DFT results

SnO2 (P42/mnm) with Bi on 6.25% of the Sn sites (1.7×10²¹ cm⁻³), periodic array of neutral dopants, at the undoped r2SCAN lattice, no spin-orbit coupling
functional: LAK on r²SCAN geometries
remark: not checked against measurements; its carriers are neither clearly free nor bound
computed mean energy of the minority-spin Bi s level in the gap (above the valence band edge): 2.19 eV
computed bottom of the minority-spin Bi s level in the gap (above the valence band edge): 1.81 eV
computed top of the minority-spin Bi s level in the gap (above the valence band edge): 2.33 eV
filling of the minority-spin Bi s level in the gap: 0.0 %
share on Bi of the minority-spin Bi s level in the gap: 32 %